DFT results

At the strained cells' stresses (r²SCAN+rVV10) level, tetragonal As2 Mg1 P2 [#92] (temperature: 900, bands: hse06, carriers: electrons, doping: 19) shows an AMSET input longitudinal modulus of 108 GPa.
At the DFT (r2SCAN) level, β-tricalcium dinitride shows a volume per atom of 18 Å^3/atom.
According to DFT (r2SCAN), the (113) facet of tetragonal Li1 Pd1 Rh1 Sb1 [#129] has a work function φ of 4.0 eV.
At the r²SCAN+rVV10 level, Rb3LiF4 [R-3c] shows a bulk modulus of 33 GPa.
At the DFT (r2SCAN) level, orthorhombic H4 Na1 Pd3 [#55] shows a formation energy of -0.2 eV per atom.
According to phonons alone in r²SCAN, at 300 K, hexagonal molybdenum mononitride [#187] (spin-orbit: if heavy) has a r2SCAN electron-phonon resistivity at 300 K, SOC-corrected where applicable of 27.83 uOhm cm and a r2SCAN electron mean free path at 300 K, including any spin-orbit correction of 3.4 nm.
At the Boltzmann equation in PET-MAD, on a structure that the potential relaxed and DFT didn't level, trigonal Mg1 O3 Zn2 [#156] (temperature: 300) shows a κ$_{C}$/(κ$_{P}$ + κ$_{C}$) at 300 K (phonon BTE, ML potential) of 0.91 %, a four-phonon scattering rate normalized to the total rate for heat-carrying phonons at 300 K (BTE with MLP force constants) of 7.3 %, a cutoff MFP giving half of the total lattice thermal conductivity at 300 K by the BTE with a machine-learned force field of 70.0 nm, a κ$_{L}$ along a at 300 K (MLIP, BTE) of 41.06 W/mK, a b-axis lattice thermal conductivity at 300 K (machine-learned interatomic potential, phonon BTE) of 41.06 W/mK and a lattice thermal conductivity along the c axis at 300 K (BTE, MLIP) of 29.07 W/mK.
According to r²SCAN+rVV10, triclinic As4 Ru1 [#2] has a formation energy of -0.2 eV per atom.
At the hybrid DFT (HSE06) level, triclinic As5 Cd1 Cu1 Ge3 [#1] (temperature: 300) shows a proportion of heat-carrying phonon scattering due to 4-phonon interactions at 300 K (Peierls-Boltzmann equation, HSE06 hybrid functional) of 7.6 % and a phonon MFP at 50% of cumulative κ$_{L}$ at 300 K from the HSE06 Boltzmann transport equation of 215.1 nm.
According to G0W0 from r²SCAN, tetragonal Al2 Be1 C2 [#115] has a theoretical E$_{g}$^dir (G0W0+SOC) of 2.48 eV and a theoretical minimum direct gap minus fundamental gap from G0W0 with spin-orbit coupling of 0.19 eV.
At the Boltzmann equation in r²SCAN+rVV10, with P's mass set to 80 level, trigonal Mo1 P2 S2 [#156] (temperature: 300, mass of: P, mass: 80.0) shows a r2SCAN Boltzmann-transport lattice thermal conductivity κ$_{lat}$ at 300 K, averaged over x, y and z, with the mass of one element artificially changed of 45.51 W/mK, a phonon thermal conductivity κ$_{ph}$ in the highest-κ direction at 300 K, from the Boltzmann equation with r2SCAN and a modified mass for one element of 67.90 W/mK, a r2SCAN BTE phonon thermal conductivity κ$_{ph}$ in the direction of poorest heat conduction at 300 K, with one element assigned a different mass of 0.72 W/mK, a ratio of maximum to minimum directional lattice thermal conductivity at 300 K from the Boltzmann transport equation with r2SCAN and an altered atomic mass for one element of 94.04, a r2SCAN BTE isotope-pure κ$_{ph}$ at T = 300 K, averaged over directions, with one element assigned a different mass of 49.53 W/mK and a mean relative phonon linewidth at 300 K (BTE, r2SCAN, one element's mass changed) of 0.30 %.
At the phonons alone in r²SCAN, at 300 K level, ScBeB4 [Cmmm] shows an electron λ$_{mfp}$ (300 K, r2SCAN) of 21.7 nm.